## double perovskite ReBa₂LiO₆
DD-r2SCANH with spin-orbit coupling results
calculated band gap: 4.0 eV